## HCl adsorbed on amorphous HfO2 with 6.7 OH per nm², coverage 0.84 per nm², reacted: split into Cl (on Hf) and H (on O), 1 Cl-H bond opened
r²SCAN+rVV10 results
remark: not checked against measurements; one small patch, and a learned potential made the glass; other products may be lower
reactive adsorption energy from the gas (negative if exothermic): -1.62 eV

## BuPO3H2 adsorbed on Si(100)-(2×1), with one Cl on each dimer atom, coverage 0.42 per nm², reacted: 1 of its O on 1 Si, Cl came loose from the slab, and in the surface 1 Si-Cl bond opened
HSE06-D3//r²SCAN+rVV10 results
remark: not checked against measurements; other products may be lower
reactive adsorption energy from the gas (negative if exothermic): -0.96 eV